First-principles data

Calculations on Y₃Co₂Sn₃(010) [C2/m] (10.8 Å film) with HSE12s (remark: doubtful: it includes the strain energy of another functional's geometry) yield a surface energy γ of 1.61 J/m². With SG4, we obtain for the (100) surface of SrNi2Si [Pmmn] (6.0 Å film) (remark: doubtful: it includes the strain energy of another functional's geometry) a surface energy γ of 1.47 J/m². With DFT (r2SCAN), we obtain for the (010) surface of Pb2FeBiO6 [C2/m] (5.7 Å film) (remark: not the ground state) a surface energy γ of 0.41 J/m². With r2SCAN+rVV10, we obtain for L21 MnFe₂Al(110) (6.0 Å film) (remark: not the ground state; doubtful: it includes the strain energy of another functional's geometry) a surface energy γ of 2.33 J/m². With r2SCAN+SOC, we obtain for Ta₂Mo(11-20) [P-3m1] (9.1 Å film) (remark: doubtful: it includes the strain energy of another functional's geometry) a surface energy γ of 2.70 J/m². With GAM, we obtain for Rh₃Co₇(110) [Amm2] (7.8 Å film) (remark: doubtful: it includes the strain energy of another functional's geometry) a surface energy γ of 2.33 J/m². With DFT (PBEsol), we obtain for In₃Ga₂Te₃Se₂(100) [I4/mmm] (8.3 Å film) a surface energy γ of 0.27 J/m². Calculations on SmCo₂Si₂(101) [I4/mmm] (3.6 Å film) with PBEsol+SOC yield a surface energy γ of 2.14 J/m². Calculations on BaCaLa(100) [P4/nmm] (5.9 Å film) with DFT (r2SCAN) yield a surface energy γ of 0.54 J/m². With DFT (r2SCAN), we obtain for the (110) surface of Fr2ScInCl6 [Fm-3m] (11.6 Å film) a surface energy γ of 0.15 J/m². Calculations on AgZnPS₄(100) [I-4] (14.2 Å film) with PET-OMat-S+D3(BJ) (machine-learned potential) yield a surface energy γ of 0.45 J/m². With DFT (PBEsol), we obtain for the (100) surface of Pd7Cu5 [C2/m] (3.6 Å film) a surface energy γ of 1.98 J/m². Calculations on AgCu₇(110) [P4/mmm] (7.4 Å film) with EAM (force field) yield a surface energy γ of 1.23 J/m². With PET-OMat-S (machine-learned potential), we obtain for the (010) surface of orthorhombic BeSiN2 [Pna21] (11.5 Å film) a surface energy γ of 2.39 J/m². With HISS, we obtain for ordered In₀.₅Al₀.₅S(010) [Ima2] (9.0 Å film) (remark: doubtful: it includes the strain energy of another functional's geometry) a surface energy γ of 0.24 J/m². With HSEsol, we obtain for TiAl₂(10-10) [P6₃/mmc] (8.8 Å film) (remark: doubtful: it includes the strain energy of another functional's geometry) a surface energy γ of 1.77 J/m². Calculations on Au₃In₂Sn(010) [P2₁/m] (5.8 Å film) with rev-vdW-DF2 (remark: doubtful: it includes the strain energy of another functional's geometry) yield a surface energy γ of 0.71 J/m². Calculations on Sr₂ScZrO₆(010) [P2₁/c] (11.6 Å film) with GAM (remark: doubtful: it includes the strain energy of another functional's geometry) yield a surface energy γ of 0.90 J/m². With MACE-MPA-0 (machine-learned potential), we obtain for PtGeS(100) [Pca2₁] (11.7 Å film) a surface energy γ of 0.85 J/m². With DFT (r2SCAN), we obtain for MgBeSe₂(11-20) [P3m1] (9.7 Å film) a surface energy γ of 0.33 J/m². With PBEsol+SOC, we obtain for the (001) surface of NpB12 [Fm-3m] (11.1 Å film) (remark: doubtful) a surface energy γ of 4.11 J/m². Calculations on Pb₄SnSeTe₄(11-20) [R-3m] (4.5 Å film) with optB88-vdW (remark: doubtful: it includes the strain energy of another functional's geometry) yield a surface energy γ of 0.32 J/m². With r2SCAN+D3(BJ)-ATM, we obtain for the (010) surface of Sc3GaAlN5 [Imm2] (6.6 Å film) a surface energy γ of 1.39 J/m². Calculations on U₂Ru₂Sn(100) [P4/mbm] (11.2 Å film) with DFT (r2SCAN) yield a surface energy γ of 1.71 J/m². With HISS, we obtain for the (101) surface of SrNi2Si2 [I4/mmm] (11.2 Å film) (remark: doubtful: it includes the strain energy of another functional's geometry) a surface energy γ of 1.12 J/m². Calculations on Cu₈P(100) [I4/mmm] (11.3 Å film) with DFT (r2SCAN) yield a surface energy γ of 1.56 J/m². With HSE12, we obtain for ordered GaP₀.₅As₀.₅(010) [P2₁/m] (17.6 Å film) (remark: doubtful: it includes the strain energy of another functional's geometry) a surface energy γ of 0.83 J/m². With DFT (LDA), we obtain for the (0001) surface of Sc4Rh2Ga [R-3m] (21.8 Å film) (remark: doubtful: it includes the strain energy of another functional's geometry) a surface energy γ of 1.23 J/m². With r2SCAN+rVV10, we obtain for the (10-10) surface of MoNiAs [P-62m] (15.5 Å film) (remark: doubtful: it includes the strain energy of another functional's geometry) a surface energy γ of 2.15 J/m². With WC, we obtain for Y₂CF₂(11-20) [P-3m1] (10.9 Å film) (remark: doubtful: it includes the strain energy of another functional's geometry) a surface energy γ of 1.60 J/m². With DFT (LDA), we obtain for the (100) surface of LaZnSi [I-4m2] (4.2 Å film) (remark: doubtful: it includes the strain energy of another functional's geometry) a surface energy γ of 1.31 J/m². With PET-OMat-S (machine-learned potential), we obtain for CdHg₂Se₂Te(100) [Cmc2₁] (13.2 Å film) a surface energy γ of 0.09 J/m².